Compound & Symmetry & System & Theory & Result \\
\hline
Bi2TeS2 & R-3m, No. 166 & - & r²SCAN+rVV10 shifted to the HSE06 gap & refractive index perpendicular to the c axis at 589 nm 6.67; real part of the refractive index for E ∥ c at 589 nm 5.40 \\
iridium diselenide & Pnma, No. 62 & - & r²SCAN & ΔE_f -0.38 eV/atom \\
ScFeCsSe3 & Cmcm, No. 63 & - & r²SCAN+rVV10 & d_NN(Fe–Se) 2.41 angstrom; d_NN(Sc–Se) 2.74 angstrom; d_NN(Cs–Se) 3.57 angstrom \\
K2LaCeS4 & P2/m & - & r²SCAN+rVV10 & mean net atomic charge of K from Bader analysis 0.81 e; mean net atomic charge of La from Bader analysis 1.92 e; mean net atomic charge of Ce from Bader analysis 1.89 e; mean net atomic charge of S from Bader analysis -1.35 e \\
HgRuBr2F4 & C2/m & - & r²SCAN+rVV10 & ΔE_f -1.42 eV/atom \\
Pt3IrSr2Si4 & P-4m2, No. 115 & - & r²SCAN & ratio of absorption cross-section to particle volume for a small sphere suspended in water at wavelengths of 400 to 700 nm 25 μm²/μm³; ratio of absorption cross-section to particle volume for a small sphere suspended in water at wavelengths of 700 to 1350 nm 5.2 μm²/μm³ \\
BiCdSb & P-1, No. 2 & - & r²SCAN+rVV10 & ΔE_f 0.06 eV/atom \\
IrSr6Ba2 & Fm-3m, No. 225 & 193Ir Mössbauer spectroscopy & r²SCAN & chemical isomer shift of Ir relative to iridium metal 2.88 mm/s; quadrupole splitting ΔE_Q of Ir 0.00 mm/s \\